We ran r2SCAN+U on NiGeRuO5 [P-1] and found that its ρ_calc is 6.35 g/cm³ and its energy relative to competing phases is 91 meV atom⁻¹.
We ran r²SCAN on AgNbF6 [Fm-3m, no. 225] and found that its shear modulus is 5 GPa and its E is 15 GPa.
When Sc3Se4 [Cmmm] is calculated with r²SCAN, the volume is 22.8 Å³ per atom.
We ran r2SCAN+U on Fe4W2O9 [Cc, no. 9] (remark: the magnetic order is undecided) and found that its maximum magnetic moment on an individual atom is 3.37 μB, its spontaneous magnetization is 0.00 T and its energetic preference for ferromagnetism over the lowest-lying alternative ordering is -31 meV per magnetic atom.